Calculated properties

Compound & Space group & System & Method & Remark & Result \\
\hline
MnSb & - & (11$\bar{2}$0) thin film, approximately 8 Å thick, with Ti on the outermost Mn sites & r2SCAN & doubtful & work function 4.3 eV \\
HgTe & F-43m & neutral Te vacancy, 32-atom cell & PBEsol & - & theoretical gap between filled and empty levels 0.000 eV \\
TiPdSi2 & P21/m & (010) surface, 7.0 Å film & rev-vdW-DF2 & - & density of states within about 0.2 eV of the Fermi level 0.609 states/eV per atom \\
ZrSi2 & C2/c & Mo substituting for Zr, 1 in 10 & PBE & - & substitution energy 2.0 eV \\
MnP-type NiSi & No. 62 & (001) surface plane, 14.0 Å thin film & vdW-DF-C09 & - & density of states within about 0.2 eV of the Fermi level 0.405 states/eV per atom \\
cubic IrSrP & No. 198 & neutral Ir vacancy defect (VIr), 24-atom simulation cell & PBEsol & - & mean outward shift of the defect site's first shell of neighbours 0.054 Å; largest shift of a host atom 0.091 Å \\
H4CdZnO4 & P2/m & neutral O vacancy (3-fold site), 30-atom cell & r2SCAN+D3(BJ) & - & theoretical widest gap near the Fermi level 3.351 eV; theoretical gap between filled and empty levels 3.351 eV \\
monoclinic W$_2$Se$_3$Te & No. 12 & 2D slab, 1 monolayer & HSE06@PBE & doubtful & electron affinity 3.3 eV \\
monoclinic NiPtRu$_2$ & No. 12 & (010) surface plane, 8.1 Å thin film & SevenNet-l3i5 (machine-learned potential) & - & surface energy 2.1 J/m² \\
orthorhombic Ga$_4$NAs$_2$Sb & No. 25 & Cd-on-Ga substitution (CdGa) (next to 2 N), 1 of 16 replaced & PBEsol & - & substitution energy -0.1 eV \\
orthorhombic Li$_4$H$_3$ZnN$_3$ & No. 44 & C-on-N substitution (CN) (site 1 of 2), dopant: C, 16.7% & HSE03 & - & theoretical widest gap near the Fermi level 1.692 eV; theoretical gap between filled and empty levels 0.902 eV; net spin moment of the cell 1 μB; largest spin moment on one atom 0.374 μB \\
rhombohedral GaInTe$_2$ & No. 166 & (11$\bar{2}$0) surface plane, 6.3 Å thin film & PBE & - & work function 4.3 eV \\
monoclinic Ga$_3$In$_3$S$_2$Se$_4$ & No. 8 & - & PBEsol+D3(BJ) & doubtful: it includes the strain energy of another functional's geometry & formation energy -0.5 eV per atom \\
trigonal In$_3$PAs$_2$ & No. 156 & S-on-P substitution (SP), 1 of 4 replaced & PBEsol & - & lattice constant a 4.281 Å; lattice constant c 10.43 Å; mean distance from the doped site to its 4 nearest neighbours 2.656 Å; change in volume per atom 1.266 % \\
monoclinic W$_2$SeTe$_3$ & No. 6 & neutral W vacancy defect (VW) (site 3 of 4), 24-atom simulation cell & rev-vdW-DF2 & - & density of states within about 0.4 eV of the Fermi level 0.429 states/eV per atom \\
GaTa$_2$C MAX phase & No. 194 & (10$\bar{1}$0) surface plane, 13.4 Å thin film & PBEsol & - & theoretical band gap 0.0 eV \\